Task: estimate the binary-encounter-Bethe (BEB) theory on G0W0 levels//ωB97X-D3(BJ) result for gaseous Ru(chd) (name: (1,3-cyclohexadiene)ruthenium) (remark: not checked against measurements).
Answer: total ionization cross section at an incident electron energy of 50 eV 25.2 Å², total ionization cross section at an incident electron energy of 70 eV 25.9 Å², total ionization cross section at an incident electron energy of 100 eV 24.8 Å², total ionization cross section at an incident electron energy of 200 eV 19.4 Å², total ionization cross section at an incident electron energy of 500 eV 11.2 Å² and total ionization cross section at an incident electron energy of 1000 eV 6.79 Å²